Calculated properties

[r²SCAN+rVV10] (101)-oriented tetragonal MoLu₂O₆ surface (space group I4̄2m), 3.9 Å thick layer: E_vac − E_CBM = 3.16 eV
[HSE06+D3(BJ)] (112̄0)-oriented trigonal AlGaNP surface (space group P3m1), 3.5 Å thick layer: E_vac − E_CBM = 2.75 eV
[HISS] (110)-oriented orthorhombic Ga₂InAs₃ surface (space group C222₁), 11.0 Å thick layer: E_vac − E_CBM = 3.56 eV
[HSE06 hybrid DFT] (112̄0)-oriented rhombohedral SnPb₄Se₄Te surface (space group R3̄m), 6.5 Å thick layer: E_vac − E_CBM = 3.94 eV
[DFT-LDA] triclinic HgTeCl (space group P1̄), nanosheet, layer count 4: E_vac − E_CBM = 4.88 eV
[HSE06 hybrid DFT] (100)-oriented orthorhombic SrBa₂Cl₆ surface (space group Immm), 10.1 Å thick layer: E_vac − E_CBM = 1.18 eV
[r2SCAN meta-GGA] (100)-oriented tetragonal AcLi₂BS₄ surface (space group I4̄2m), 6.3 Å thick layer: E_vac − E_CBM = 3.82 eV
[r²SCAN+D4] (311)-oriented alpha-calcium difluoride surface, 6.5 Å thick layer: E_vac − E_CBM = 1.44 eV
[rev-vdW-DF2] (100)-oriented orthorhombic ordered Ga₀.₈Al₀.₂P₀.₂Sb₀.₈ surface (space group Imm2), 8.5 Å thick layer: E_vac − E_CBM = 4.32 eV
[HSE06 hybrid DFT] Cd2ZnSe3 (space group P3m1), (11-20) surface, 4.2 Å film: E_vac − E_CBM = 3.44 eV
[r2SCAN meta-GGA] (010)-oriented monoclinic ordered Cs₀.₅Rb₀.₅InO surface (space group Cm), 3.6 Å thick layer (remark: doubtful: the cells may differ in a second way, such as a distortion that only some of them made, so their differences needn't come from the stated change): E_vac − E_CBM = 1.17 eV
[r2SCAN meta-GGA] (010)-oriented monoclinic ZnCu₂SiO₄ surface (space group C2/m), 7.0 Å thick layer: E_vac − E_CBM = 3.64 eV
[r2SCAN meta-GGA] BaReF6 (space group R-3m), (11-20) surface, 11.2 Å film: E_vac − E_CBM = 3.79 eV
[HSE06 hybrid DFT] (001)-oriented monoclinic ZnNaRbS₂ surface (space group C2/c), 10.6 Å thick layer: E_vac − E_CBM = 1.91 eV
[DFT-LDA] YHSe₂, neutral Y vacancy in a sheet, 32-atom simulation cell (remark: doubtful): E_vac − E_CBM = 5.14 eV
[HSE06 hybrid DFT] (100)-oriented tetragonal TiRb₂Cl₄Br₂ surface (space group I4/mmm), 7.1 Å thick layer: E_vac − E_CBM = 4.28 eV